First-principles data

We ran r²SCAN on Sr2HfRuO6 (space group C2/m) and found that its density of states N(E) averaged over approximately E_F ± 0.4 eV is 0.249 states/eV per atom, its spin polarization P close to the Fermi level is -99.42 % and its highest spin moment of any atom is 1.145 Bohr magnetons. We ran SevenNet-l3i5+D3(BJ) (machine-learned potential) on Br substituting for Cl in CaCl2 (space group R-3m) (1 in 32) and found that its ΔE_sub is 0.41 eV. When Mg10ZnCdO12 (space group P-1) is calculated with GGA-PBE, the m_e* is 0.32 m_e. We ran PBE+D3(BJ) on a neutral N interstitial in C15 CaAl2 (space group Fd-3m) (24-atom cell, Ca-rich) (remark: doubtful: it includes the strain energy of another functional's geometry) and found that its defect formation enthalpy ΔH_f is -0.77 eV. When MgZnSi2O6 (space group Cm) is calculated with GGA-PBE, the atomic volume is 10.6 A^3/atom. When a neutral Mo vacancy in NbMoN2 (space group P-6m2) (36-atom cell, from the pure elements) is calculated with GGA-PBEsol, the defect formation enthalpy ΔH_f is 0.05 eV. We ran HSE06@PBE on a free-standing 2D crystal of Bi4S3Se3 (space group C2/m) (2-layer slab) and found that its computed min. direct gap is 0.972 eV. We ran GGA-PBEsol on the (100) surface of ScAlO3 (space group C2/m) (10.6 Å film) and found that its computed energy gap is 2.83 eV.